Computed values

LiGaS2 [Pna21] by r²SCAN's bands fitted to HSE06's (with spin-orbit coupling) → band-gap energy of the bands employed, from HSE06 with spin-orbit coupling (SOC) 4.21 eV